Computed values

Task: estimate the r²SCAN+rVV10 result for a freestanding (111)-oriented ZrO2 thin film 5 cation layers thick, cut from the ferroelectric orthorhombic Pca2_1 phase (c-axis polarization, 4 H2O added to each side of the slab, in-plane cell area 46 Å²) (remark: not checked against measurements).
Answer: mean Bader charge of H2O bound to no cations (at the polarization's negative face) -0.01 e